First-principles data

## MgNaRbO2 in C2/c, (001) slab, 9.3 Å film
HSE06 results
electron affinity: 1.35 eV

## SmBi2O4Br in P4/mmm, neutral H interstitial, 32-atom cell, from the pure elements
MACE-MPA-0 (machine-learned potential) results
energy of formation: 0.03 eV

## stannite ZnCu2SiTe4, Br(Te), 1 in 16
r²SCAN+D4 results
total spin magnetic moment of the cell: 1 μB
max. atomic spin moment ms: 0.304 μB

## Sn2Si3C4Ge in Imm2, (010) surface, 6.9 Å film
r²SCAN+SOC results
work function φ: 4.87 eV

## BaIr4Si4 in I4/m, (001) surface, 6.1 Å film
r2SCAN results
DOS within ~0.2 eV of EF: 0.599 states/eV per atom

## PtCa3Sr in Pm-3m, Sr(Ca)^{0}, 40-atom cell
GAM results
DOS within ~0.4 eV of EF: 0.662 states/eV per atom

## La2Sn2O7 in Fd-3m, Nd substituting for La, 1 in 8
PBEsol results
lattice parameter a: 10.68 Å
average bond length at the dopant site (8 nearest neighbors): 2.500 Å
relative change in volume per atom: -0.513 %

## Sc3Rh4Cu in R-3m, neutral Sc-on-Rh antisite (14-fold site), 32-atom cell, from the pure elements
PBEsol results
energy of formation: 1.64 eV